Calculated properties

## MoTeSe in Cm, no. 8
r2SCAN+rVV10 results
E<sub>f</sub>: -0.51 eV atom⁻¹

## Pt<sub>7</sub>Sb in Fm-3m, no. 225
rMS-RPBEl results
E<sub>f</sub>: -0.11 eV atom⁻¹